Computed values

[HSE] Ag8Al6RhHfF32 (No. 2): computed VBM–CBM gap = 2.89 eV
[r²SCAN] Zn5InTe6 (R3m): computed direct band gap = 1.13 eV
[r2SCANh] Cu16ZnGa6ZrB8S32 (No. 82): computed VBM–CBM gap = 1.62 eV
[DFT-LDA] Zr2W3Re (No. 166): atomic volume = 17.5 A^3/atom
[r²SCAN] Zr2N (P42/mnm): density ρ = 6.74 g/cm3, decomposition energy (negative if stable) = -34 meV per atom, cohesive energy per atom = 6.77 eV per atom, electronic DOS g(E_F) = 0.43 per eV per atom
[r2SCAN+rVV10] ZnBe3Te4 (No. 160): bulk modulus K = 58 GPa
[r²SCAN] Ti3NbTc4 (No. 139), (314) surface: surface formation energy = 2.93 J/m^2
[r²SCAN] Cs2Sn2W3O12 (No. 198): E_form = -2.13 eV per atom
[r²SCAN] BaSc3O5 (Cmcm): net magnetic moment μ = 0.00 Bohr magnetons per atom
[RPA, on RPBE's structures] TiMoGa6 (No. 141), (001) surface: E_ads^RPA(CO) = -1.53 eV
[r²SCAN] Ba2IrO4 (No. 5): bulk modulus K = 88 GPa
[r²SCAN] Mg3Hg(SO4)4 (P-4m2), (112) surface (remark: perhaps lowered by a distortion): surface formation energy = 0.33 J/m^2
[r2SCAN+U] Ni5Al2O8 (No. 71) (remark: the magnetic order is undecided): net magnetic moment μ = 0.13 Bohr magnetons per atom
[r²SCAN] calcium metatantalate (No. 62): E_form = -3.29 eV per atom
[HSE] bixbyite alumina: high-frequency dielectric constant = 3.01, min. optical phonon freq. (Γ point) = 248 cm^-1, highest zone-centre vibrational frequency including the LO shift = 892 cm^-1; vs measured: Al2O3 (phase not stated): electronic permittivity = 3.13 (square of refractive index)
[r²SCAN] Ti7O13 (No. 12), (110) surface: surface formation energy = 0.77 J/m^2
[HSE] NbSbO5 (No. 9): atomic volume = 11.8 A^3/atom
[r²SCAN] YAl4N5 (No. 160): E_form = -1.52 eV per atom
[r2SCAN+rVV10] In4Sb3Se (No. 121): computed VBM–CBM gap = 0.00 eV
[r²SCAN] CdIn3GeN5 (No. 4), (20-1) surface: surface formation energy = 1.47 J/m^2
[HSE06 with spin-orbit coupling] Y3BiO3 (C2/m): computed VBM–CBM gap = 0.71 eV
[r²SCAN] Cr4AlB5 (No. 63): E_form = -0.38 eV per atom
[G0W0 from r2SCAN] Be2Si2C3 (No. 115): computed minimum direct band gap (G0W0+SOC) = 1.54 eV, computed E_g,dir − E_g (G0W0+SOC) = 0.05 eV
[G0W0 from HSE06] bixbyite indium oxide (No. 206), start: HSE06: minimum direct G0W0 band gap (HSE06 starting point) = 3.38 eV, E_g^dir − E_g (HSE06+G0W0) = 0.00 eV; vs measured: band gap = 2.8 eV (cubic, direct)